How well do first-principles methods describe NpNi2Ge2 (I4/mmm)?

Lattice constant c
- calculated, GGA-PBEsol: 9.821 Å
- measured: 9.556 Å (ThCr2Si2 type)